Compound  System  Theory  Remark  Si 2p XPS chemical shift from the mean binding energy inside the defect-free silicon [eV]  Initial-state part of ΔEB(Si 2p) w.r.t. the mean EB of interior sites in the Si with the defect absent [eV]  Si 2p BE shift due to core-hole screening, relative to the mean line inside the Si in the absence of the defect [eV]
SiO2 on Si(001) under 1.5% biaxial tension  Si atom (bonded to 1 O at 1.66 Å and 3 Si at 2.34 to 2.39 Å; 2.4 Å from the defect's centre; 3.5 Å into the Si from the interface) at a Si vacancy (charge +2; 2.1 Å into the Si from the interface) in a stack  PBEsol ΔSCF on HSE06 geometries  atoms' shifts narrowly missed their lab check; one small model of the interface; atoms move off their sites; the frozen core made Si's shifts 12% too large in test molecules  1.33  1.19  0.14